Simulation summary

- *CH2NH2 → *CHNH2 + *H on the Si/Ti-terminated Ti5Si3(0001) facet: optB88-vdW//rev-vdW-DF2 (remark: not checked against measurements; the program warned about an electronic state) reaction energy relative to isolated adsorbed species, without coadsorbate interactions -0.70 eV
- reaction HfCpCl2* → HfCl2* + (Cp)* on Hf/N-terminated HfN(100): r2SCAN+rVV10//rev-vdW-DF2 (remark: this method puts whole depositions too far uphill) reaction energy relative to isolated adsorbed species, without coadsorbate interactions 0.29 eV